Simulation summary

We ran r2SCAN+rVV10 on PaS<sub>3</sub> (P2<sub>1</sub>/m, monoclinic) and found that its shear modulus is 21.9 GPa, its Young's modulus is 55.8 GPa, its Poisson ratio is 0.28, its density is 5.95 g/cm³, its hydrostatic bulk modulus is 30.5 GPa and its universal anisotropy index is 5.3.